DFT results

r²SCAN predicts that tin interstitial migration in tetragonal tungsten disilicide (WSi2) (#139) (remark: not checked against measurements; may not be converged with the cell's size; a lower, disordered structure isn't counted) has a solution energy at the highest saddle (against bulk Sn) of 11.15 eV.
rev-vdW-DF2//r2SCAN+rVV10 predicts that the reaction O-H* + Si(OMe)4 → O-Si(OMe)3* + MeOH (first ligand exchange) on amorphous SiO2 with 4.1×10¹⁴ OH/cm² (1.45 nm² slab cell) (remark: r2SCAN+rVV10 missed its lab check on barriers; a higher saddle may lie on the way; one patch of a glass that a learned potential made) has an activation barrier (from the adsorbed state) of 1.32 eV, a transition-state energy (relative to the separated reactants) of 0.09 eV and a reverse barrier (from the adsorbed products) of 0.83 eV.
ωB97M-V/C-PCM//B3LYP-D4 gives the aqueous cleavage of the Ti-N bond of Ti(OOH)(OH)2-NHTi(OH)3 (a cluster model of titanium nitride in peroxide) by H2O2 (keeping its O-O bond) (3 additional explicit waters, etchant concentration 1 mol/L, via initial coordination of the entering group to the metal) (remark: this method missed its lab check; includes the metal's uptake of water; the metal may hold too few waters; forms with a further bridge, which can be much lower, were left out) a Gibbs energy of the reactant complex relative to the separated reactants (25 °C) of 9.8 kJ/mol, a Gibbs energy of the first transition state relative to the separated reactants (Ti-O forms, 25 °C) of 19.6 kJ/mol, a Gibbs energy of the intermediate relative to the separated reactants (with the bond whole and a new group other than water on the metal, 25 °C) of 2.5 kJ/mol, a Gibbs energy of the second transition state relative to the separated reactants (Ti-N breaks, 25 °C) of 57.8 kJ/mol and a Gibbs energy of the product complex relative to the separated reactants (25 °C) of -60.8 kJ/mol.
transition-state theory on r2SCAN+rVV10 (no better than guessing on published processes) gives the initial uptake of bis(cyclopentadienyl)ruthenium after the inhibitor butylphosphonic acid (100 Pa; a full layer wherever it stays) on bare TiN(100) vs. amorphous SiO2 (4.1 OH nm⁻²) (partial pressure of the precursor: 10 Pa) (remark: this method missed its lab check on sticking probabilities; first steps on ideal surfaces, not a film's selectivity; one patch of a glass that a learned potential made; the slab has a lower form; this approach missed its lab check on selectivity; uptake on TiN(100) may be too low) a log10 of the uptake rate on TiN(100) over that on SiO2 (150 °C) of -78.9, a log10 of the uptake rate on TiN(100) over that on SiO2 (250 °C) of -63.6 and a log10 of the uptake rate on TiN(100) over that on SiO2 (350 °C) of -53.2.
LAK on r2SCAN geometries gives a Zn atom (neighbours O at 1.90, 2.02, 2.04 and 2.32 Å; H at 1.78 Å; nearest metal Zn at 2.93 Å; 1.78 Å from the defect) at an O vacancy holding two H (charge +1; as two H on metals; the missing O was bonded to 2 In, 1 Ga and 1 Zn; nearest metals Ga at 2.1 Å, In at 2.2 Å, Zn at 2.3 Å, In at 2.5 Å and Zn at 3.2 Å) in a-InGaZnO4 (remark: a learned potential made the glass; the structure isn't a minimum in HSE06; this form is never the stable one in HSE06) a net s spin on the atom (in its PAW sphere) of -0.007 electrons, a net p spin on the atom (in its PAW sphere) of 0.007 electrons and a net d spin on the atom (in its PAW sphere) of 0.054 electrons.
r2SCAN-D4//ωB97X-D3(BJ) predicts that gas-phase negative ion formation via e⁻ + GaCl2(OH) → GaCl(OH) + Cl⁻ (remark: not checked against measurements) has a thermochemical threshold energy at 0 K of 0.56 eV.
PBEsol gives C-doped Σ7 (321)[-111] symmetric tilt grain boundary in fcc Rh (areal solute density 1/0.81 nm⁻²) (remark: only its sign in r2SCAN was checked against measurements) a Rice-Wang change in the work of separation per solute atom (negative if embrittling) (solute at its most stable site on either fracture surface) of -0.69 eV.
LAK on r2SCAN geometries predicts that an O atom (bonded to 4 Zn; 2.81 Å from the defect) at an O vacancy holding one H (charge +1; as H on metal; the missing O was bonded to 2 In and 2 Zn; nearest metals Zn at 1.7 Å, In at 2.5 Å, In at 2.7 Å, Zn at 2.8 Å and Ga at 3.1 Å) in amorphous InGaZnO_x (In/Ga/Zn molar ratio 5/1/3) (remark: such values missed their lab check; a learned potential made the glass; includes a lasting rearrangement of the glass) has a quadrupole coupling C_Q of ¹⁷O of 2.26 MHz.
B3LYP-D4/C-PCM gives the second transition state in the aqueous oxidation of the Si-C bond of SiF3-CH3 (a cluster model of a low-k organosilicate) by H2O2 (3 further explicit waters, etchant at 1 mol/L, multistep oxidation; at this point: C-O forms, Si-C breaks and O-O breaks) a Si-C distance (bond to the leaving group) of 2.011 Å and a magnitude of the imaginary frequency of 532 cm-1.
scalar-relativistic LDA gives the Zn–Pd pair (neutral atoms, isolated) (energies in the center-of-mass system, classical scattering by the repulsive branch of the lowest state identified) (remark: not checked against measurements) a momentum-transfer cross section (at 100 eV) of 4.21 Å², a momentum-transfer cross section (at 300 eV) of 2.67 Å², a momentum-transfer cross section (at 1000 eV) of 1.45 Å² and a momentum-transfer cross section (at 3000 eV) of 0.791 Å².
PBEsol on HSE06 geometries gives interstitial N in α-Al2O3 (R-3c) (charge +2, spin 1/2, about C1 symmetry) (remark: a lower, rearranged state exists) a net spin on all the Al atoms of 0.04 electrons, a net spin on all the N atoms of 0.60 electrons and a net spin on all the O atoms of 0.36 electrons.
ωB97M-V//ωB97X-D3(BJ) gives gaseous SiClBrI2 (name: bromochlorodiiodosilane) a I 5p share of the orbital emptied by vertical ionization of 97 % and a root-mean-square radius of the orbital emptied by vertical ionization of 2.5 Å.
HSE06 ΔSCF on r2SCAN geometries predicts that a titanium substitutional on boron (Ti_B) in cubic boron arsenide (#216) (charge +1, atom: As with 3 B at 2.03 to 2.11 Å and 1 Ti at 2.33 Å, 2.3 Å from the defect) (remark: such values missed their lab check) has a core-level As 3d binding-energy shift (relative to the perfect crystal) of 0.01 eV.
HISS predicts that a Si dangling bond (backed by three Si, a centre of the Pb family) near the interface of Si2N2O on Si(001) (0.8 Å into the Si from interface 1, total charge 0, reaction: Si-H + HF → Si-F + H2) (remark: one path at one site in one model; an end point may not be fully relaxed; more than one step, with one saddle converged; not checked against measurements) has an energy of the transition state relative to the neutral passivated site alone and HF in the gas of 1.25 eV.
PBE0-D3(BJ)//ωB97X-D3(BJ) predicts that the gas-phase dissociative electron attachment e⁻ + Ti(OiPr)4 → Ti(OiPr)3⁻ + OiPr (remark: not checked against measurements) has a thermochemical threshold energy at 0 K of 4.04 eV.
r2SCAN+rVV10 gives Pt(MeCp)Me3 adsorbed on bare anatase TiO2(101) (coverage 0.86 per nm², intact) a net Bader charge on the adsorbate of 0.05 e and a vacuum level shift on adsorption of -0.65 eV.
r2SCAN-D4//ωB97X-D3(BJ) predicts that the gas-phase dissociative electron attachment e⁻ + CoEt(CO)3 → Co(CO)3⁻ + C2H5 (remark: not checked against measurements; the double hybrid and the other functionals disagree) has a thermochemical threshold energy at 0 K of -0.16 eV.
harmonic transition-state theory on optB88-vdW//rev-vdW-DF2 predicts that the reaction Pt(CH3)3(Cp)* + H* → Pt(CH3)2(Cp)* + CH4* on Si-terminated PtSi(011) (axes b < a < c) (remark: the same calculation in rev-vdW-DF2 missed its lab check on barriers) has a log10 of the forward rate constant in s⁻¹ (200 °C, per site at unit coverages) of 2.4, a log10 of the forward rate constant in s⁻¹ (300 °C, per site at unit coverages) of 4.1, a log10 of the forward rate constant in s⁻¹ (400 °C, per site at unit coverages) of 5.3 and a log10 of the backward rate constant in s⁻¹ (300 °C, per site at unit coverages) of -13.3.
HSE06 gives an In atom (bonded to 4 As at 2.62 Å; 0.7 Å into the In0.5Al0.5As from the interface) in a stack of fully strained In0.5Al0.5As epilayer on In0.5Ga0.5As(001) (remark: one small model of the interface; the alloy is an ordered stand-in) an intrinsic-atomic-orbital (IAO) charge of In (ground state) of 0.25 e.
r2SCAN molecular dynamics predicts that the recoil ejection of Cl from the surface of (110) surface of tungsten, initially bare, with 7.1 chlorine atoms added per square nanometer (momentum imparted along the outward normal to the topmost atom, Cl, held to the surface by 3 Cl-W bonds, 0.85 nm² surface cell at 0 K) (remark: this method missed its lab check on differences between elements' cohesive energies; the fragment may still share charge with the slab where its flight was stopped) has a threshold recoil energy of 4.16 eV and a ratio of the threshold recoil energy to the frozen-atom removal energy of 1.03.
HSE06 predicts that a vacancy on the titanium sublattice (V_Ti) in tetragonal STO (charge -1, spin 1/2, about C1 symmetry, nucleus: Sr with 12 O at 2.50 to 2.94 Å, 2.5 Å from the atom with the most spin) (remark: this charge is never the stable one; the state is in doubt; some of the distortion may be the host's own; the sign means little, as η is near 1) has a quadrupole coupling eQVzz/h of ⁸⁷Sr of -21.5 MHz and a field-gradient asymmetry η of 0.90.
transition-state theory on HSE06-D3(BJ)//r2SCAN+rVV10 gives the reaction O-H* + Hf(NMe2)4 → O-Hf(NMe2)3* + HNMe2 (Hf(NMe2)4 = tetrakis(dimethylamido)hafnium) on amorphous MoO3 slab with a surface OH density of 4.1 per nm², modeling the native oxide on molybdenum (supercell area 1.46 nm², p_gas = 10 Pa) (remark: not checked against measurements; a structure isn't fully relaxed; an upper limit; its electronic state is in doubt; one patch of a glass that a learned potential made; the path was followed in a higher electronic state) a Arrhenius activation energy of desorption of the gaseous product (250 °C) of 1.17 eV and a log10 of the rate constant of desorption of the gaseous product in s⁻¹ (250 °C) of 7.5.
ωB97M-V//ωB97X-D3(BJ) predicts that the gas-phase dissociation MoCp2F2⁺ → MoCpF2 + Cp⁺ (remark: not checked against measurements; a ground state's spin is unsure) has a dissociation energy at 0 K of 4.43 eV.
ωB97X-D3(BJ) gives gaseous CaS⁻ (doublet, anion of: calcium monosulfide) a Hirshfeld charge on the Ca atom of -0.06 e, a Hirshfeld charge on the S atom of -0.94 e, a Hirshfeld spin population on the Ca atom of 0.94 and a Hirshfeld spin population on the S atom of 0.06.
r2SCAN on HSE06 geometries predicts that an oxygen interstitial neighboring a hydrogen interstitial (O_i–H_i) in β-silicon nitride (charge 0, spin 1/2, about C1 symmetry, nucleus: H with 1 O at 0.97 Å, part of the defect, 0.97 Å from the atom with the most spin) (remark: this charge is never the stable one) has an isotropic ¹H hyperfine coupling a of -44.9 MHz, an axial ¹H hyperfine coupling b (A∥ = a + 2b) of 30.2 MHz and a net spin on the atom (in its Voronoi cell) of 0.018 electrons.
harmonic transition-state theory on optB88-vdW//rev-vdW-DF2 predicts that the dissociation of adsorbed MoO2I2 into adsorbed MoO2I and I on C-precovered Mo(110) (8.9 C atoms per nm²) (simulation cell of 1.12 nm² in the surface plane) (remark: the same calculation in rev-vdW-DF2 missed its lab check on clean surfaces' barriers; the layer has a lower arrangement that the search missed; the surface itself rearranges; the layer rearranges into a higher form than its reference, and a lower one may exist; may include a further rebuilding of the surface) has a log10 of the reaction probability per collision from the gas (300 °C, if the layer doesn't block it) of 0.0.
a collision-limit estimate on ωB97M-V//PBE0-D3(BJ) gives the gas-phase reaction LaPhCl2 → LaCl2 + Ph (remark: not checked against measurements) a log10 of an upper bound on the high-pressure rate constant in s⁻¹ (200 °C) of -19.1, a log10 of an upper bound on the high-pressure rate constant in s⁻¹ (300 °C) of -12.5 and a log10 of an upper bound on the high-pressure rate constant in s⁻¹ (400 °C) of -7.8.
PBEsol ΔSCF on r2SCAN+rVV10 geometries predicts that a Cl atom (bonded to Si, and to Hf of the surface) of intact adsorbed SiMe3Cl on hydroxylated monoclinic HfO2(-111) surface (2.3 terminal OH/nm², 2.3 bridging OH/nm²) (coverage 0.76 × 10¹⁴ cm⁻²) (remark: not checked against measurements; at best metastable, as a reacted form is lower) has a core-level Cl 2p3/2 binding-energy shift (relative to Cl bonded to Si in gaseous SiMe3Cl) of -0.12 eV.
DD-RSH-CAM predicts that a strontium substitutional on silicon (Sr_Si) in zinc-blende Ge0.5Si0.5 (#216) (remark: not converged with the cell's size; a charge may not be stable) has a zero phonon line (hole capture at charge -1) of 0.59 eV.
r2SCAN+rVV10 gives H/In2O3(111) (bixbyite, 13.5 atoms nm⁻² adsorbed on the clean surface) (lateral cell area of 1.78 nm²) (remark: a rebuilt layer, which a real surface needn't reach; electrons probably enter the slab's conduction band, so it's sensitive to the cell and method) a mean Bader charge before the modification (surface O bonded to 1 H of the added atoms) of -1.26 e, a mean Bader charge after the modification (surface O bonded to 1 H of the added atoms) of -1.27 e, a mean length of the intact back bonds to In before the modification (surface O bonded to 1 H of the added atoms) of 2.174 Å and a mean length of the intact back bonds to In after the modification (surface O bonded to 1 H of the added atoms) of 2.258 Å.
transition-state theory with Eckart tunneling on ωB97M-V//ωB97X-D3(BJ) gives the homogeneous gas reaction in which GeH4 and Al(CH3)3 swap ligands to yield GeH3CH3 and AlH(CH3)2 (remark: not checked against measurements) a log10 of the reaction probability per collision (100 °C, high-pressure limit) of -20.8, a log10 of the reaction probability per collision (200 °C, high-pressure limit) of -17.3, a log10 of the reaction probability per collision (300 °C, high-pressure limit) of -15.0 and a log10 of the reaction probability per collision (400 °C, high-pressure limit) of -13.3.
r2SCAN+rVV10//rev-vdW-DF2 gives the reaction RhF2* → RhF* + F* on Al/Rh-terminated RhAl(110) (remark: the same calculation in rev-vdW-DF2 missed its lab check; further bonds break past the saddle) an activation barrier from the adsorbed reactant of 0.61 eV.